First-principles data

RuRb<sub>2</sub>ClBr<sub>5</sub> (space group I4mm, No. 107), with the lattice vectors of Cs<sub>2</sub>RuClBr<sub>5</sub> / DFT (PBEsol) / lowest optical phonon at the zone centre (negative if imaginary) 17.48 cm⁻¹
ordered Cd<sub>0.2</sub>Hg<sub>0.2</sub>Zn<sub>0.6</sub>S<sub>0.6</sub>Te<sub>0.4</sub> (space group Cm, No. 8) / MACE-MPA-0+D3(BJ) (machine-learned potential) / lowest optical phonon at the zone centre (negative if imaginary) 29.30 cm⁻¹
CoMnZrGe (space group F-43m, No. 216), (001) in-plane biaxial strain of +3%, no out-of-plane cell relaxation / hybrid DFT (HSE06) / lowest optical phonon at the zone centre (negative if imaginary) 168.8 cm⁻¹
ZrAuCd2 (space group P4/mmm), on the lattice of ZrAuIn2 / hybrid DFT (HSE06) / lowest optical phonon at the zone centre (negative if imaginary) 46.97 cm⁻¹